Compound, Space group, Theory, Magnetic moment per atom [μ_B/atom]
Sn2Sb2Se5, P-3m1, DFT (r2SCAN), 0.00